Simulation summary

[r2SCAN with independent particles and HSE06's gap, where absorption reaches 1 per μm] lanthanum beryllium titanium sulfide La3BeTiS7 (P63): photon energy at which absorption reaches 1 per μm = 1.63 eV
[r2SCAN with independent particles and HSE06's gap, where absorption reaches 1 per μm] gallium selenide (Pnnm) (remark: by direct transitions alone, 0.33 eV above the indirect gap): photon energy at which absorption reaches 1 per μm = 2.30 eV
[r2SCAN+U with independent particles and HSE06's gap, where absorption reaches 1 per μm] magnesium tantalum vanadium oxide MgTaV2O6 (P1), gap: HSE06, wavelength: 633, thickness: 200 (remark: by direct transitions alone, 0.02 eV above the indirect gap): photon energy at which absorption reaches 1 per μm = 1.58 eV
[r2SCAN with independent particles and HSE06's gap, where absorption reaches 1 per μm] Ga2GeTe (I-42d), gap: HSE06, wavelength: 1550, thickness: 500: photon energy at which absorption reaches 1 per μm = 1.18 eV
[r2SCAN with independent particles and HSE06's gap, where absorption reaches 1 per μm] B3Ba4C9Mg2N9O15 (R3), gap: HSE06, wavelength: 589, thickness: 500: photon energy at which absorption reaches 1 per μm = 5.86 eV
[r2SCAN+U with independent particles and HSE06's gap, where absorption reaches 1 per μm] thallium molybdenum fluoride Tl3MoF6 (P21/c), gap: HSE06, wavelength: 215, thickness: 500 (remark: by direct transitions alone, 0.27 eV above the indirect gap): photon energy at which absorption reaches 1 per μm = 3.03 eV
[r2SCAN+U with independent particles and G0W0's gap, where absorption reaches 1 per μm] Fe2Pt2O7 (P-1), gap: G0W0, wavelength: 589, thickness: 500 (remark: by direct transitions alone, 0.27 eV above the indirect gap): photon energy at which absorption reaches 1 per μm = 2.27 eV
[r2SCAN with independent particles and HSE06's gap, where absorption reaches 1 per μm] TaW12ReS28 (Pm) (remark: by direct transitions alone, 0.76 eV above the indirect gap): photon energy at which absorption reaches 1 per μm = 2.30 eV
[r2SCAN+rVV10 with independent particles and HSE06's gap, where absorption reaches 1 per μm] strontium terbium sulfide SrTb2S4 (Pnma) (remark: 0.74 eV above the gap): photon energy at which absorption reaches 1 per μm = 3.35 eV
[r2SCAN with independent particles and HSE06's gap, where absorption reaches 1 per μm] Si3As11 (Pm), gap: HSE06, wavelength: 589, thickness: 500 (remark: by direct transitions alone, 0.22 eV above the indirect gap): photon energy at which absorption reaches 1 per μm = 1.14 eV
[r2SCAN with independent particles and HSE06's gap, where absorption reaches 1 per μm] Lu2ZnS4 (P63mc), gap: HSE06, wavelength: 400, thickness: 500 (remark: 1.20 eV above the gap): photon energy at which absorption reaches 1 per μm = 3.32 eV
[r2SCAN+U with independent particles and r2SCAN+U's gap, where absorption reaches 1 per μm] 2H-CuFeO2 (P63/mmc) (remark: by direct transitions alone, 0.10 eV above the indirect gap): photon energy at which absorption reaches 1 per μm = 1.14 eV
[r2SCAN with independent particles and HSE06's gap, where absorption reaches 1 per μm] La2O5S2Ti2 (I4/mmm), gap: HSE06, wavelength: 589, thickness: 500 (remark: 0.72 eV above the gap): photon energy at which absorption reaches 1 per μm = 2.79 eV
[r2SCAN with independent particles and HSE06's gap, where absorption reaches 1 per μm] AsBrGaH (P3m1): photon energy at which absorption reaches 1 per μm = 2.06 eV
[r2SCAN+U with independent particles and HSE06's gap, where absorption reaches 1 per μm] manganese iron titanium oxide MnFe2TiO6 (R3), gap: HSE06, wavelength: 589, thickness: 30 (remark: by direct transitions alone, 0.06 eV above the indirect gap): photon energy at which absorption reaches 1 per μm = 2.20 eV
[r2SCAN with independent particles and HSE06's gap, where absorption reaches 1 per μm] AsGaHI (P3m1): photon energy at which absorption reaches 1 per μm = 1.25 eV
[r2SCAN with independent particles and HSE06's gap, where absorption reaches 1 per μm] As5BrCl2Ga5H5I2 (P3m1) (remark: 0.37 eV above the gap): photon energy at which absorption reaches 1 per μm = 1.78 eV
[r2SCAN with independent particles and r2SCANh's gap, where absorption reaches 1 per μm] ordered Mg1.5Cd0.5Zn2Si3As6S (P1), gap: own, wavelength: 589, thickness: 500 (remark: by direct transitions alone, 0.14 eV above the indirect gap): photon energy at which absorption reaches 1 per μm = 2.53 eV
[r2SCAN+U with independent particles and HSE06's gap, where absorption reaches 1 per μm] Cu2NiTiO4 (P2/m), gap: HSE06, wavelength: 589, thickness: 500 (remark: by direct transitions alone, 0.12 eV above the indirect gap): photon energy at which absorption reaches 1 per μm = 2.26 eV
[r2SCAN with independent particles and HSE06's gap, where absorption reaches 1 per μm] lead titanium oxide Pb2TiO4 (P42/mbc) (remark: by direct transitions alone, 0.36 eV above the indirect gap): photon energy at which absorption reaches 1 per μm = 2.99 eV
[r2SCAN with independent particles and G0W0's gap, where absorption reaches 1 per μm] rutile-type zirconium dioxide (P42/mnm) (remark: 0.71 eV above the gap): photon energy at which absorption reaches 1 per μm = 6.35 eV
[r2SCAN with independent particles and HSE06's gap, where absorption reaches 1 per μm] CuAu-ordered Ga2SbAs (P-4m2): photon energy at which absorption reaches 1 per μm = 0.89 eV
[r2SCAN with independent particles and HSE06's gap, where absorption reaches 1 per μm] mercurous molybdate (P2/c) (remark: by direct transitions alone, 0.52 eV above the indirect gap): photon energy at which absorption reaches 1 per μm = 3.50 eV
[r2SCAN+U with independent particles and r2SCAN+U's gap, where absorption reaches 1 per μm] WMo2O6 (Pbcn) (remark: by direct transitions alone, 0.14 eV above the indirect gap): photon energy at which absorption reaches 1 per μm = 1.74 eV
[r2SCAN+D4 with independent particles and HSE06's gap, where absorption reaches 1 per μm] germanium diselenide (Ibam) (remark: by direct transitions alone, 0.80 eV above the indirect gap): photon energy at which absorption reaches 1 per μm = 2.71 eV
[r2SCAN with independent particles and r2SCAN's gap, where absorption reaches 1 per μm] ordered SrZr0.5Ti0.5B2O6 (P-1), gap: own, wavelength: 589, thickness: 500: photon energy at which absorption reaches 1 per μm = 3.70 eV
[r2SCAN with independent particles and HSE06's gap, where absorption reaches 1 per μm] lanthanum technetium oxide LaTcO5 (P4/nmm) (remark: by direct transitions alone, 0.12 eV above the indirect gap): photon energy at which absorption reaches 1 per μm = 3.22 eV
[r2SCAN with independent particles and HSE06's gap, where absorption reaches 1 per μm] thallium lanthanum molybdenum oxide TlLaMo2O8 (I-4) (remark: by direct transitions alone, 0.18 eV above the indirect gap): photon energy at which absorption reaches 1 per μm = 3.22 eV
[r2SCAN+rVV10 with independent particles and HSE06's gap, where absorption reaches 1 per μm] Al2Br4Cl2F4H14O14Zn7 (P-1): photon energy at which absorption reaches 1 per μm = 3.04 eV
[r2SCAN+U with independent particles and r2SCAN+U's gap, where absorption reaches 1 per μm] CaMnO3 (Cmcm) (remark: 0.45 eV above the gap): photon energy at which absorption reaches 1 per μm = 1.94 eV
[r2SCAN with independent particles and HSE06's gap, where absorption reaches 1 per μm] CuHNb2S4 (Pmma), gap: HSE06, wavelength: 589, thickness: 30 (remark: by direct transitions alone, 0.37 eV above the indirect gap): photon energy at which absorption reaches 1 per μm = 1.83 eV
[r2SCAN with independent particles and HSE06's gap, where absorption reaches 1 per μm] Ba2ZrPoO6 (Fm-3m): photon energy at which absorption reaches 1 per μm = 4.04 eV